Simulation summary

compound & symmetry & theory & result \\
\hline
Ca4CuZn & P4/mmm & r2SCAN & saturation magnetisation μ_0M_s 0.013 T; spin polarisation at the Fermi level -23 % \\
MnIrAl2 & I4/mmm & r2SCAN & plasma frequency 3.92 eV; RMS Fermi velocity 5.06 ×10⁵ m/s; resistivity–mean free path product (ρλ) 18.0 ×10⁻¹⁶ Ω m²; min. plasma freq. 3.59 eV; maximum plasma frequency 4.07 eV; resistivity × MFP along the best axis 17.6 ×10⁻¹⁶ Ω m² \\
Ra3Am2MoO9 & P-3m1 & r2SCAN & Fermi-level DOS including spin-orbit effects 0.49 per eV per atom \\
TaNbRhCu & Pmmm & r2SCAN & shortest Rh–Cu distance 2.77 Å; shortest Ta–Nb distance 2.77 Å \\